Ti2N (P42/mnm), He migration by the interstitial mechanism, at the highest saddle for diffusion along [001], He next to 4 Ti and 1 N | DFT (r2SCAN) | d_min(He-Ti) 1.88 Å | d_min(He-N) 2.37 Å | distance from He to the nearest ideal Ti lattice site 1.70 Å | jump length of He 1.00 Å